Simulation summary

monoclinic ZrO2 (P21/c), Al on Zr's site next to Ta on Zr's site, charge +1, spin 1/2, about C1 symmetry, nucleus: O with 1 Al at 2.07 Å and 2 Zr at 2.31 to 2.36 Å, with the most spin; DD-PBE0 on HSE06 geometries (remark: a lower, rearranged state exists); isotropic ¹⁷O hyperfine coupling a: -46.1 MHz; axial ¹⁷O hyperfine coupling b (A∥ = a + 2b): -127 MHz; quadrupole coupling eQVzz/h of ¹⁷O: -14.2 MHz; net spin on the atom (in its Voronoi cell): 0.868 electrons
baddeleyite-type HfO2, nitrogen at an interstitial site adjacent to a titanium dopant on a hafnium site, charge +2, spin 1/2, about C1 symmetry, nucleus: O with 1 N at 1.36 Å, 1 Ti at 2.22 Å and 2 Hf at 2.29 to 2.40 Å, 1.36 Å from the atom with the most spin; PBEsol on HSE06 geometries; isotropic ¹⁷O hyperfine coupling a: -6.88 MHz; axial ¹⁷O hyperfine coupling b (A∥ = a + 2b): -22.6 MHz; quadrupole coupling eQVzz/h of ¹⁷O: -10.7 MHz; net spin on the atom (in its Voronoi cell): 0.128 electrons